Computed values

r2SCAN gives LaSc2Si3 in P4/mmm a volume of 20.1 Å³ per atom.

HISS predicts that In2Sb2TeSe5 in Pm has a theoretical band gap of 0.74 eV.

PBEsol predicts that BeCdSi2P4 in I-4 has a volume of 18.7 Å³ per atom.

rev-vdW-DF2 gives HfPbS3Te in P3m1 (in the HfSnS3Te lattice) an electronic DOS in a window of about ±0.2 eV centered on the Fermi energy of 0.482 states/eV per atom.